* aqueous oxidation of the Si-Si bond of SiH(OH)-SiH2 in the ring SiH(OH)(SiH2)3 (a cluster model of amorphous silicon) by HO2⁻, reactants plus 3 explicit H2O, etchant conc. 1 M, multistep oxidative route: PBE0-D3(BJ)/SMD//B3LYP-D4 (remark: this method missed its lab check) Gibbs energy of activation at 25 °C taken as the largest increase from the reactants or any preceding minimum 30.7 kJ/mol, base-10 logarithm of the per-bond Eyring rate in s⁻¹ at 25 °C and an etchant concentration of 1 mol L⁻¹ 7.4
* reaction chd* → cyclo[CH2CHCHCHCHCH]* + H* on Ir(111) precovered with 11.6 F per nm², 1.03 nm² cell, chd: 1,3-cyclohexadiene: harmonic transition-state theory on optB88-vdW//rev-vdW-DF2 (remark: the same calculation in rev-vdW-DF2 missed its lab check on clean surfaces' barriers; any barrier to entering the layer is left out; may be too fast, as any rise to the separated fragments isn't counted) log10 of the unblocked reaction probability per gas-surface encounter at 300 °C (no blocking by the layer) 0.0